Computed values

Task: estimate the HISS result for Mg on the B site in zinc-blende boron nitride (net spin 1 μB at charge 0 and 0 μB at charge -1).
Answer: mass-weighted displacement ΔQ between the charge states (0/-1) 0.56 amu^½ Å and largest displacement of an atom between the charge states (0/-1) 0.08 Å

Q: What does rev-vdW-DF2 give for dissociation of adsorbed SiHI3 into SiHI2* and I* on Ni-terminated δ-Ni2Si(100) (lattice parameters b < a < c) bearing 15.3 Si atoms per nm² (1.05 nm² cell)?
A: The Si-I distance in the transition state (breaking bond) is 2.65 Å, the magnitude of the transition state's imaginary frequency (rigid slab) is 33 cm-1, the net Bader charge on the adsorbate in the transition state is -0.15 e and the zero-point correction to the forward barrier is -0.03 eV.